{"formula": "monoclinic HfO2", "sg": "P21/c", "case": "interstitial Ta, charge -2, spin 1/2, about C1 symmetry, nucleus: Hf with 7 O at 2.11 to 2.27 Å, 3.23 Å from the atom with the most spin", "xc": "HSE", "remark": "hardly checked against measurements for such a metal; this charge is never the stable one; the orbital term is left out, and may be large; the isotropic part lacks core polarization", "principal component of A(¹⁷⁷Hf) with the smallest absolute value [MHz]": -1.59, "intermediate-magnitude principal value of the ¹⁷⁷Hf hyperfine tensor [MHz]": -3.60, "hafnium-177 hyperfine interaction tensor eigenvalue farthest from zero [MHz]": 9.60}
{"formula": "monoclinic ordered Hf₀.₅Zr₀.₅O₂", "sg": "Pc, No. 7", "case": "La substitutional on Hf, polar orthorhombic phase, Hf and Zr in alternate (001) planes, charge 0, spin 1/2, about C1 symmetry, nucleus: Hf with 7 O at 2.09 to 2.20 Å, 2.13 Å from the atom with the most spin", "xc": "HSE", "remark": "a lower, rearranged state exists; the defect's images may have set the spin's place; the isotropic part lacks core polarization", "principal component of A(¹⁷⁷Hf) with the smallest absolute value [MHz]": -15.3, "intermediate-magnitude principal value of the ¹⁷⁷Hf hyperfine tensor [MHz]": -15.5, "hafnium-177 hyperfine interaction tensor eigenvalue farthest from zero [MHz]": -17.0}